We ran r2SCAN meta-GGA on Th2CH3 [P-3m1] and found that its electrical resistivity of a square nanowire 8 nm wide at 300 K (r2SCAN) is 62.1 uOhm cm.